Si(111):F (1 F per top Si), etch step (*Si)2SiF2 + H2O(g) → (*Si)SiF2(OH) + *SiH (H2O breaking the Si-Si back bond; once the site has reacted with 1 F2), 1.15 nm² supercell
functional: r²SCAN+rVV10
remark: an adsorbed atom starts beneath the surface; other bonds change too
ZPE correction to the reaction energy (separated reactants → product): 0.02 eV

the reaction SiCl2I2* → SiCl2I* + I* on Si-terminated C49-TiSi2(021) (axes a < c < b)
functional: rev-vdW-DF2
d(Si–I) at the transition state for the bond being cleaved: 2.82 Å
imaginary frequency of the transition state (magnitude, rigid slab): 22 1/cm
Q_ads^TS (Bader, net): -0.37 e
change in forward activation energy on including zero-point energy: -0.01 eV

Cu2O(100) with 5.6 bridging OH per nm² (a model of copper's native oxide), reaction O-H* + Ti(NMe2)4 → O-Ti(NMe2)3* + HNMe2 (Ti(NMe2)4 = tetrakis(dimethylamido)titanium), 1.43 nm² cell
functional: r²SCAN+rVV10
d_TS(H–N) of the bond formed in the reaction: 1.41 Å
d_TS(Ti–O) of the bond formed in the reaction: 2.36 Å
O–H separation at the saddle point for the bond that breaks: 1.12 Å
Ti–N separation at the saddle point for the bond that breaks: 2.05 Å
lower limit of the transition-state imaginary frequency: 415 1/cm
ZPE contribution to the energy of the transition state measured from the separated reactants: -0.02 eV

gas-phase dissociative ionization e⁻ + TaCl4(OEt) → TaCl3(OEt)⁺ + Cl + 2 e⁻
functional: ωB97M-V//ωB97X-D3(BJ)
remark: not checked against measurements
0 K thermochemical threshold energy: 10.25 eV

α-AlF3(01-12), 5c site, top Al atom (originally bonded to 5 F) carrying 1 N2H4, surface unit cell of 1.92 nm²
functional: r²SCAN+rVV10
Bader charge on Al: 2.64 e
Q_Bader(ligands, total): 0.06 e
outward relaxation of the Al atom: 0.20 Å
shortest Al–surface bond length: 1.79 Å
remaining surface coordination of the Al atom, ligands excluded: 5

hydroxylated monoclinic ZrO2(-111) with 4.5 bridging OH nm⁻², reaction OH* + Hacac → acac* + H2O (Hacac = acetylacetone (enol)), 1.33 nm² slab cell, gas phase at 10 Pa
functional: transition-state theory on HSE06-D3(BJ)//r²SCAN+rVV10
remark: r2SCAN+rVV10 missed its lab check on sticking probabilities; an upper limit; no saddle was found; with estimated vibrations
log10 of the net turnover frequency in s⁻¹ at 150 °C, neglecting competing reactions: 4.4
log10 of the net turnover frequency in s⁻¹ at 250 °C, neglecting competing reactions: 4.4
log10 of the net turnover frequency in s⁻¹ at 350 °C, neglecting competing reactions: 4.3
log10 of the net turnover frequency in s⁻¹ at 450 °C, neglecting competing reactions: 4.3

zinc-blende GaP in F-43m, interstitial Co, in the growth that favours it most, with chemical potentials relative to the elements of -0.28 eV for Co
functional: r²SCAN with HSE06 band edges
remark: a lower state may be missing; the defect may not keep this charge in a larger cell; not checked against measurements
ΔE_f(q = +2) with the Fermi energy at the VBM: 1.61 eV

reaction Ru(C6H6)(chd)* → Ru(cyclo[CCHCHCHCHCH])(chd)* + H* on Ru/Si-terminated CsCl-type RuSi(110), chd: 1,3-cyclohexadiene
functional: harmonic transition-state theory on RPBE//rev-vdW-DF2
remark: the barrier may be too low, as DFT didn't follow the whole path; the reactant is unbound in this method, so this means little
log10 of the forward rate constant in s⁻¹ at 200 °C: 5.4
log10 of the forward rate constant in s⁻¹ at 300 °C: 6.6
log10 of the forward rate constant in s⁻¹ at 400 °C: 7.5